| Compound | Case | Method | Remark | ⁶⁷Zn isotropic hf coupling [MHz] | ⁶⁷Zn hyperfine coupling A_xx (smallest-magnitude principal value) [MHz] | Intermediate-magnitude ⁶⁷Zn A-tensor principal component [MHz] | Largest-magnitude ⁶⁷Zn A-tensor principal component [MHz] |
|---|---|---|---|---|---|---|---|
| a-InGaZnO (In:Ga:Zn = 1:3:6) | Zn atom (neighbours O at 1.97, 1.97, 1.99 and 2.08 Å; nearest metal Zn at 3.09 Å; 4.59 Å from the defect) at an O vacancy (charge +1; the missing O was bonded to 2 Ga and 2 Zn; nearest metals Ga at 1.9 Å, Zn at 2.4 Å, Zn at 2.4 Å, Ga at 2.7 Å and Ga at 3.5 Å) | LAK on r2SCAN geometries | not checked against measurements; a learned potential made the glass; the isotropic part lacks core polarization; this form is never the stable one in HSE06 | 6.4 | 5.6 | 6.1 | 7.4 |
| a-InGaZnO (In:Ga:Zn = 1:1:4) | Zn atom (neighbours O at 1.97, 1.98, 1.99 and 2.01 Å; nearest metal Ga at 2.83 Å; 5.25 Å from the defect) at an O vacancy holding one H (charge 0; as H on metal; the missing O was bonded to 4 Zn; nearest metals Zn at 1.5 Å, Zn at 2.3 Å, Zn at 2.9 Å, Zn at 3.1 Å and Zn at 3.2 Å) | HSE06 on r2SCAN geometries | not checked against measurements; a learned potential made the glass; it may ionize in a larger cell; the isotropic part lacks core polarization; this form is never the stable one in HSE06 | 27.1 | 26.5 | 26.5 | 28.4 |
| non-crystalline Ga-Zn oxide of metal composition Ga:Zn = 1:5 | Zn atom (neighbours O at 1.91, 1.98 and 2.00 Å; nearest metal Zn at 2.84 Å; 2.47 Å from the defect) at an O vacancy (charge +1; the missing O was bonded to 4 Zn; nearest metals Zn at 1.8 Å, Zn at 2.1 Å, Zn at 2.3 Å, Zn at 2.5 Å and Zn at 3.4 Å) | r2SCAN | not checked against measurements; a learned potential made the glass; the isotropic part lacks core polarization; this form is never the stable one in HSE06 | 72.1 | 65.1 | 68.1 | 83.2 |
| a-InGaZnO (In:Ga:Zn = 5:1:6) | Zn atom (neighbours O at 1.93, 1.96, 2.02 and 2.07 Å; nearest metal In at 2.86 Å; 4.72 Å from the defect) at an O vacancy holding one H (charge 0; as H on metal; the missing O was bonded to 2 In and 2 Zn; nearest metals In at 1.8 Å, In at 2.0 Å, In at 2.5 Å, Zn at 2.5 Å and Zn at 2.8 Å) | LAK on r2SCAN geometries | not checked against measurements; a learned potential made the glass; it may ionize in a larger cell; the isotropic part lacks core polarization; this form is never the stable one in HSE06 | 13.4 | 12.6 | 12.9 | 14.8 |
| amorphous In-Ga-Zn oxide (In:Ga:Zn = 1:3:2) | Zn atom (neighbours O at 1.95, 1.97, 1.99 and 2.10 Å; nearest metal Zn at 3.11 Å; 4.13 Å from the defect) at interstitial H (charge 0; as H on metal; nearest metals Zn at 1.8 Å, Ga at 2.4 Å, Ga at 2.6 Å, Ga at 3.1 Å and Ga at 3.3 Å) | HSE06 on r2SCAN geometries | a learned potential made the glass; the isotropic part lacks core polarization; this form is never the stable one in HSE06 | 0.1 | -0.2 | -0.8 | 1.2 |
| amorphous In-Zn oxide (In:Zn = 1:3) | Zn atom (neighbours O at 1.87, 1.94, 2.00 and 2.10 Å; nearest metal Zn at 2.83 Å; 3.14 Å from the defect) at interstitial H (charge 0; as H on metal; nearest metals Zn at 1.7 Å, Zn at 2.0 Å, Zn at 2.0 Å, Zn at 2.7 Å and Zn at 3.1 Å) | LAK on r2SCAN geometries | a learned potential made the glass; the structure isn't a minimum in HSE06; the isotropic part lacks core polarization; this form is never the stable one in HSE06 | -7.2 | -6.3 | -7.2 | -8.0 |
| amorphous Ga-Zn oxide (Ga:Zn = 1:2) | Zn atom (neighbours O at 1.87, 1.94 and 1.95 Å; nearest metal Zn at 2.98 Å; 2.09 Å from the defect) at an O vacancy (charge +1; the missing O was bonded to 1 Ga and 3 Zn; nearest metals Ga at 2.0 Å, Zn at 2.1 Å, Zn at 2.3 Å, Zn at 2.4 Å and Zn at 3.5 Å) | r2SCAN | not checked against measurements; a learned potential made the glass; the isotropic part lacks core polarization; this form is never the stable one in HSE06 | 38.5 | 33.5 | 36.7 | 45.4 |
| a-InGaZnO (In:Ga:Zn = 2:1:3) | Zn atom (neighbours O at 1.90, 2.01, 2.01 and 2.07 Å; nearest metal Zn at 2.96 Å; 4.96 Å from the defect) at an O vacancy (charge +1; the missing O was bonded to 2 In and 2 Zn; nearest metals Zn at 2.0 Å, In at 2.1 Å, In at 2.4 Å, Zn at 2.8 Å and In at 3.4 Å) | HSE06 on r2SCAN geometries | not checked against measurements; a learned potential made the glass; it may ionize in a larger cell; the isotropic part lacks core polarization; this form is never the stable one in HSE06 | 23.0 | 22.3 | 22.4 | 24.3 |